DFT results

Compound & Case & Theory & Remark & O K-edge absorption cross section at the 1st of 2 peaks [Mb] & X-ray absorption cross-section σ at the 2nd of 2 O K-edge peaks [Mb] \\
\hline
amorphous InGaZnO4 (cooled at 3 K/ps) & O atom (neighbours Ga at 1.83 Å (which has 4 O), Zn at 1.92 Å (4 O), Zn at 1.93 Å (4 O)), defect-free, quenched sample 1, 1 eV broadening, energy scale calibrated to ZnO's measured peak & LAK with a full core hole on r2SCAN geometries & not checked against measurements; a learned potential made the glass & 1.20 & 0.37 \\